Computed values

Crystal & Space group & Method & Result \\
\hline
BaCu(SeO3)2 & Pmn21 & r2SCAN and HSE06 & electronic permittivity 3.26; ionic permittivity 5.63; refractive index 1.81; birefringence 0.049; reflectance below the gap 0.083; electronic polarisability 16.2 Å³ per formula unit \\
Sr2As6O11 & P1 & HSE & electronic permittivity 3.54; refractive index 1.88; birefringence 0.170; reflectance below the gap 0.094; electronic polarisability 32.9 Å³ per formula unit \\